the Σ3 (112)[1-10] symmetric tilt grain boundary in bcc Mo, pulled along its normal at 0 K with the lateral lattice held, 20-site bicrystal 2.7 Å across at its narrowest with boundaries 13 Å apart; RPBE (remark: not checked against measurements; too small to tell from the scatter between runs); change in the ideal tensile strength from the perfect crystal's (that being pulled the same way in its smallest cell): -7.5 %
low-cristobalite SiO$_{2}$ (101) facet terminated by single silanols at 4.9/nm², Cl atom (in Cl2MoO; bonded to Mo; accepting an H bond from O) of the adsorbed product of the step O-MoOCl3* + H → O-MoOCl2* + HCl (earlier: MoOCl4 binds at O-H and loses Cl as HCl), adsorbate coverage of 0.61 per nm²; r2SCAN on r2SCAN+rVV10 geometries (remark: the product may have lower forms); ground-state QTAIM charge of Cl: -0.54 e; Cl Bader charge (core-hole state, incl. hole charge): 0.09 e; adsorbate Bader electron gain in the core-hole state (overstates charge transfer): 0.19
amorphous InGaZnO4 of low density (5.53 g/cm³), Zn atom (bonded to 5 O; 2.72 Å from the defect) at interstitial H (charge -1; as H on metal; nearest metals Zn at 1.7 Å, Zn at 1.9 Å, Zn at 2.1 Å, Ga at 2.7 Å and Zn at 2.7 Å); LAK on r2SCAN geometries (remark: such values missed their lab check; a learned potential made the glass; usually not the lowest form at this charge); C_Q(⁶⁷Zn): -20.7 MHz
antipolar orthorhombic (Pbca) Hf0.5Zr0.5O2 with Y on 12.5% of the cation sites and Ta on 12.5% of the cation sites, stress-free, one quasi-random Hf12Zr12Y4Ta4O64 cell; HSE06 on r2SCAN+rVV10 geometries (remark: not checked against measurements); ΔE$_{HOMO}$ relative to the polar Pca2_1 phase, aligned at the anions: -0.05 eV; CBO with respect to the polar Pca21 phase, aligned at the anions: -0.15 eV
Si(100)-(2×1), with one H on each dimer atom, etch step Cl(g) → Cl (on its neighbour Si), with none of the surface's bonds parted (the first reaction of Cl• near the Si-Si back bond of (*Si)2SiCl2; once the site has reacted with 1 HCl), 1.18 nm² cell; r2SCAN+rVV10 (remark: this method missed its lab check on barriers; a barrierless path may exist; a structure isn't fully relaxed; another bond may react more easily; its electronic state is in doubt; semilocal DFT tends to lower or remove radicals' barriers; the etchant has already bound at the start; the saddle covers only part of the step; the saddle may be that of another motion); activation barrier in the reverse direction: 0.15 eV
Al(CH$_{3}$)Br adsorbed on the (110) facet of Al$_{3}$Ti with Al as the terminating layer; rev-vdW-DF2; total net Bader charge summed over the adsorbate atoms: -0.53 e; ΔWF on adsorption, 1.4 nm² per adsorbate: 0.14 eV; ω$_{max}$ of the adsorbate (harmonic): 3005 cm^-1
free pair of neutral argon and osmium atoms, spin-polarized (unrestricted), lowest state found; scalar-relativistic r2SCAN; ⟨S²⟩ at 2.2 Å: 6.01; ⟨S²⟩ at 2.4 Å: 6.01; ⟨S²⟩ at 2.6 Å: 6.01; ⟨S²⟩ at 2.8 Å: 6.01; ⟨S²⟩ at 3 Å: 6.02; ⟨S²⟩ at 3.25 Å: 6.02
hydrogenated amorphous silicon carbon nitride (SiCN:H) with 21 at.% H (model composition Si$_{46}$N$_{32}$C$_{26}$H$_{28}$), reaction Si-C + NH3 → Si-NH2 + H-C of one molecule with one Si-C bond, transition state of attack on Si (linked to 2 N, 2 C) with C leaving (linked to 2 H, 2 Si, at 107°/110°/112° to the bond), for one representative linkage of 1.9 Å; r2SCAN+rVV10 (remark: the glass is a bond-switching model; the highest of 2 saddles; a higher saddle may lie on the way); imag. freq. (rest of host fixed): 145 cm^-1; internuclear distance r between the attacked silicon and the leaving carbon: 2.69 Å; Si–N distance (attacked atom to the molecule's N): 1.81 Å; distance between the N of the molecule and the transferred H: 1.04 Å; C(leaving)–H(transferred) distance: 2.53 Å
bare (110) face of RuAl, Ru atom (in C10H9Ru; bonded to 8 C, and to 2 Al and 2 Ru of the surface) of reacted RuCp2 (split into C10H9Ru (on Al and Ru) and H (on Ru)), adsorbate coverage of 1.00 per nm²; RPBE ΔSCF on r2SCAN+rVV10 geometries (remark: its lab check passed, but had no case like this; its calibration, in a metal, may not carry over; other products may be lower; less sure for a transition metal in a compound); ruthenium 3d5/2 electron binding energy below the Fermi level after calibration against a single experimental peak: 280.04 eV
transfer of N(CH$_{3}$)$_{2}$ from adsorbed Mo(N(CH$_{3}$)$_{2}$)(NH$_{2}$) to the Mo/N-terminated β-Mo$_{2}$N(001) surface to leave adsorbed Mo(NH$_{2}$); harmonic transition-state theory on optB88-vdW//rev-vdW-DF2 (remark: the same calculation in rev-vdW-DF2 missed its lab check on barriers; the saddle has no imaginary mode on a rigid slab; an earlier saddle may be higher); log10 of the forward rate coefficient in s⁻¹ at 200 °C: -0.2; log10 of the forward rate coefficient in s⁻¹ at 300 °C: 2.1; log10 of the forward rate coefficient in s⁻¹ at 400 °C: 3.7; log10 of the site-normalized backward rate constant in s⁻¹ at unit coverages, 300 °C: 11.0
gaseous TaEtCl4, name: tetrachloro(ethyl)tantalum; ωB97X-D3(BJ); Ta–C distance (center to ligand): 2.136 Å; smallest tantalum–chlorine internuclear separation (central atom to ligand): 2.270 Å; maximum Ta–Cl distance (central atom to ligand): 2.316 Å; min ∠C-Ta-Cl: 86 deg; largest C–Ta–Cl bond angle: 119 deg; smallest angle subtended at tantalum by two bonded chlorine atoms: 91 deg
cubic scandium sesquioxide, $\mathrm{Na_{i}}$; r2SCAN (remark: a lower state may be missing); number of unpaired spins in charge state +1: 0.0; number of unpaired spins in charge state 0: 1; Na local moment for q = 0 (PAW sphere): 0.00 Bohr magnetons